Calculated properties

amorphous In2O3, In atom (bonded to 6 O; 3.98 Å from the defect) at interstitial H (charge -1; as a hydroxyl; nearest metals In at 2.5 Å, In at 2.5 Å, In at 2.6 Å, In at 2.8 Å and In at 2.8 Å) / LAK on r²SCAN geometries (remark: such values missed their lab check, which had only other elements; a learned potential made the glass; it may ionize in a larger cell; metals trap two of the electrons, and in HSE06 such forms are almost never as stable as charge +1; includes a lasting rearrangement of the glass) / C_Q(¹¹⁵In) -217 MHz
amorphous multicomponent oxide with In, Ga and Zn cations in a mole ratio of 2:1:1, In atom (with a share of the trapped electrons; neighbours O at 2.13, 2.24, 2.27 and 2.35 Å; nearest metal Zn at 2.73 Å; 3.96 Å from the defect) at interstitial H (charge -1; as a hydroxyl; nearest metals Ga at 2.4 Å, In at 2.7 Å, In at 2.9 Å, Zn at 2.9 Å and In at 3.1 Å) / HSE06 on r²SCAN geometries (remark: such values missed their lab check, which had only other elements; a learned potential made the glass; the structure isn't a minimum in HSE06; it may ionize in a larger cell; metals trap two of the electrons, and in HSE06 such forms are almost never as stable as charge +1; includes a lasting rearrangement of the glass) / C_Q(¹¹⁵In) -291 MHz / quadrupole asymmetry parameter η 0.32
low-density amorphous InGaZnO4 (5.53 g/cm³), In atom (bonded to 5 O at 2.01 to 2.22 Å), undefected host, quenched structure no. 4 / HSE06 on r²SCAN geometries (remark: such values missed their lab check, which had only other elements; a learned potential made the glass; the sign means little, as η is near 1) / C_Q(¹¹⁵In) -284 MHz
amorphous multicomponent oxide with In, Ga and Zn cations in a mole ratio of 4:1:1, In atom (bonded to 5 O; 3.88 Å from the defect) at interstitial H (charge -1; as a hydroxyl; nearest metals In at 2.4 Å, In at 2.4 Å, In at 2.5 Å, In at 2.9 Å and Ga at 3.0 Å) / DFT-r2SCAN (remark: such values missed their lab check, which had only other elements; a learned potential made the glass; metals trap two of the electrons, and in HSE06 such forms are almost never as stable as charge +1; includes a lasting rearrangement of the glass) / C_Q(¹¹⁵In) 133 MHz / quadrupole asymmetry parameter η 0.88
amorphous multicomponent oxide with In, Ga and Zn cations in a mole ratio of 3:1:2, In atom (bonded to 5 O; 3.09 Å from the defect) at interstitial H (charge -1; as H on metal; nearest metals In at 1.7 Å, In at 3.1 Å, In at 3.3 Å, Ga at 3.6 Å and Zn at 3.7 Å) / DFT-r2SCAN (remark: such values missed their lab check, which had only other elements; a learned potential made the glass; usually not the lowest form at this charge) / C_Q(¹¹⁵In) -226 MHz / quadrupole asymmetry parameter η 0.21
amorphous multicomponent oxide with In, Ga and Zn cations in a mole ratio of 1:1:2, In atom (bonded to 5 O; 2.77 Å from the defect) at interstitial H (charge +1; as a hydroxyl; nearest metals Zn at 2.2 Å, Zn at 2.5 Å, In at 2.6 Å, In at 2.8 Å and In at 2.8 Å) / HSE06 on r²SCAN geometries (remark: such values missed their lab check, which had only other elements; a learned potential made the glass) / C_Q(¹¹⁵In) -304 MHz
amorphous indium gallium oxide with an atomic In:Ga ratio of 1:1, In atom (with a share of the trapped electrons; neighbours O at 2.10, 2.16, 2.21 and 2.26 Å; nearest metal Ga at 2.53 Å; 4.94 Å from the defect) at interstitial H (charge -1; as a hydroxyl; nearest metals Ga at 2.6 Å, In at 2.6 Å, In at 2.6 Å, In at 2.7 Å and In at 3.2 Å) / HSE06 on r²SCAN geometries (remark: such values missed their lab check, which had only other elements; a learned potential made the glass; it may ionize in a larger cell; metals trap two of the electrons, and in HSE06 such forms are almost never as stable as charge +1) / C_Q(¹¹⁵In) -405 MHz / quadrupole asymmetry parameter η 0.55
amorphous multicomponent oxide with In, Ga and Zn cations in a mole ratio of 1:1:4, In atom (with a share of the trapped electrons; neighbours O at 2.08, 2.12 and 2.15 Å; nearest metal In at 2.77 Å; 4.23 Å from the defect) at interstitial H (charge -1; as a hydroxyl; nearest metals Ga at 2.5 Å, Zn at 2.7 Å, In at 2.8 Å, Ga at 3.4 Å and Zn at 3.6 Å) / LAK on r²SCAN geometries (remark: such values missed their lab check, which had only other elements; a learned potential made the glass; metals trap two of the electrons, and in HSE06 such forms are almost never as stable as charge +1; includes a lasting rearrangement of the glass) / C_Q(¹¹⁵In) -275 MHz / quadrupole asymmetry parameter η 0.43
amorphous multicomponent oxide with In, Ga and Zn cations in a mole ratio of 10:1:1, In atom (bonded to 5 O; 2.86 Å from the defect) at interstitial H (charge -1; as a hydroxyl; nearest metals Zn at 2.3 Å, Ga at 2.4 Å, In at 2.6 Å, In at 2.6 Å and In at 2.9 Å) / HSE06 on r²SCAN geometries (remark: such values missed their lab check, which had only other elements; a learned potential made the glass; it may ionize in a larger cell; metals trap two of the electrons, and in HSE06 such forms are almost never as stable as charge +1; includes a lasting rearrangement of the glass) / C_Q(¹¹⁵In) 215 MHz
amorphous In-Ga-Zn oxide (In:Ga:Zn = 2:2:1), In atom (bonded to 5 O; 3.06 Å from the defect) at interstitial H (charge -1; as a hydroxyl; nearest metals Zn at 2.4 Å, In at 2.7 Å, In at 2.8 Å, Ga at 2.9 Å and In at 3.1 Å) / LAK on r²SCAN geometries (remark: such values missed their lab check, which had only other elements; a learned potential made the glass; metals trap two of the electrons, and in HSE06 such forms are almost never as stable as charge +1; the sign means little, as η is near 1) / C_Q(¹¹⁵In) 247 MHz
amorphous indium zinc oxide with an atomic In:Zn ratio of 1:1, In atom (bonded to 5 O; to 6 O without the defect; 2.69 Å from the defect) at an O vacancy (charge +2; the missing O was bonded to 3 In and 1 Zn; nearest metals Zn at 2.1 Å, In at 2.4 Å, In at 2.6 Å, In at 2.7 Å and Zn at 2.8 Å) / DFT-r2SCAN (remark: such values missed their lab check, which had only other elements; a learned potential made the glass; the sign means little, as η is near 1) / C_Q(¹¹⁵In) -169 MHz / quadrupole asymmetry parameter η 0.94
amorphous In-Ga oxide (In:Ga = 2:1), In atom (bonded to 5 O; 3.60 Å from the defect) at an O vacancy (charge 0; the missing O was bonded to 1 In and 2 Ga; nearest metals Ga at 2.0 Å, In at 2.1 Å, Ga at 2.3 Å, In at 2.4 Å and In at 3.2 Å) / LAK on r²SCAN geometries (remark: such values missed their lab check, which had only other elements; a learned potential made the glass) / C_Q(¹¹⁵In) 164 MHz